First-principles data

AlPt4Zn3 [I4/mmm, tetragonal] | DFT (r2SCAN) | V/N: 14 Å^3/atom
B2Ga [P6/mmm, hexagonal] | PBEsol+SOC | density of electronic states g(E) within roughly 0.2 eV on either side of the Fermi level: 0.156 states/eV per atom